{"compound": "gas-phase OA reaction Rh(C2H4)2(acac) + SiH2Cl2 ⟶ RhH(SiHCl2)(C2H4)2(acac)", "system": "acac: acetylacetonate", "method": "ωB97X-D3(BJ)", "remark": "a species has a lower, rearranged form", "Hirshfeld charge on Rh in the product [e]": 0.33}